[HSE] cesium silver antimony chloride double perovskite(100) surface (space group Fm-3m), half a plane of Cs2Cl2 termination above AgSbCl4, from the bulk band edges: electron affinity = 2.29 eV
[r2SCAN+rVV10] GaIn2BiS6(001) surface (space group P21/m), S termination above S and Bi, from the bulk band edges: E_vac − E_VBM = 6.33 eV
[PBE0] HfZrO4 (space group Pc), La on Zr's site next to Si on Hf's site, an ordered alloy: binding energy (La(Zr) (q = -1) + Si(Hf) (q = +1) → (La(Zr)–Si(Hf)) (q = 0), positive means attraction) = 0.74 eV, binding energy (La(Zr) (q = -1) + Si(Hf) (q = 0) → (La(Zr)–Si(Hf)) (q = -1), positive means attraction) = 0.82 eV
[r²SCAN] Au2SrGe2(101) surface (space group I4/mmm), Sr termination above Au: work function = 2.06 eV
[r²SCAN] ZrHf12N7 (space group R-3), neutral vacancy on the N sublattice (V(N)), Wyckoff position 18f (0.05, 0.87, 0.83), in the N-rich limit: defect formation energy (no ionic relaxation) = 3.88 eV, change in total magnetization = 0.0 μB
[r2SCAN+rVV10 with HSE06 band edges] AuLaBaSeS2 (space group Cmcm), vacancy on the Se sublattice (V(Se)) (remark: further charges may be stable): zero-phonon energy for electron capture at a centre of charge +2 = 1.63 eV, relaxation energy for electron capture in charge state +2 = 0.50 eV, mean phonon energy ħω for electron capture at q = +2 = 15 meV, HR factor S, lower limit (e⁻ capture, charge state +2) = 34.5, classical barrier height E_b for radiationless electron capture at defect charge +2 = 0.63 eV, E_em (radiative e⁻ capture, initial charge +2) = 1.13 eV
[r2SCAN+rVV10 with HSE06 band edges] MgBaTe2 (space group Pnma), antisite Mg on the Ba sublattice (Mg(Ba)), in the growth regime where the defect forms most readily: formation energy (charge 0, Fermi level at VBM) = 0.58 eV
[r2SCAN+rVV10] Y4As2TeSe (space group P2/m), (001) surface, ending in half a plane of TeSe over 2 Y: work function = 4.43 eV
[HSE] In3AsSe6 (space group P-1), F replacing Se (F(Se)), crystallographic site 2i, (x, y, z) = (0.26, 0.95, 0.09): (+1/-1) charge transition level above the VBM = 1.11 eV, (+1/-1) charge transition level below the CBM = 0.30 eV
[r2SCAN with HSE06 band edges] Sr3(BO3)P (space group P63/mmc), La on Sr's site, site 2b at 0 0 0.25, in the growth that favours it most (remark: further charges may be stable): energy of defect formation with the Fermi level at the gap centre = 0.02 eV
[HSE] C (carbon) (space group Fd-3m), substitutional S impurity next to a substitutional S impurity (S(C)–S(C)) (remark: shallow levels aren't counted): most negative stable charge state = -2 e
[HSE] Ba(O2)F3 (space group P-1): calculated band gap of the monolayer = 2.71 eV
[r²SCAN] SrRh2P4O14(010) surface (space group P-1), half a plane of SrRh termination above O: Sr surface-atom displacement along the outward normal, referenced to the slab center = -0.29 Å, Rh surface-atom displacement along the outward normal, referenced to the slab center = -0.62 Å
[r²SCAN] Cu4BaS3(010) surface (space group Cmcm), Ba termination above 2 S, from the bulk band edges: E_vac − E_VBM = 2.64 eV
[HSE] GaAs (gallium arsenide), Be replacing Ga next to a vacancy on the As sublattice (Be(Ga)–V(As)) (remark: v_As can rearrange into a lower defect): binding energy (Be(Ga) (q = -1) + V(As) (q = +3) → (Be(Ga)–V(As)) (q = +2), positive means attraction) = 1.06 eV, binding energy (Be(Ga) (q = -1) + V(As) (q = +1) → (Be(Ga)–V(As)) (q = 0), positive means attraction) = 0.56 eV
[r²SCAN] Hf3Gd4O12(111) surface (space group P-1), O termination above O and O: surface formation energy = 1.00 J/m^2